First-principles data

compound, symmetry, theory, remark, excess enthalpy over a mechanical mixture of I-42d CuGaSe2 and I-42d CuGaS2 [meV atom⁻¹]
Cu2Ga2SeS3, C2, vdW-DF3-opt2, doubtful: it includes the strain energy of another functional's geometry, 4.732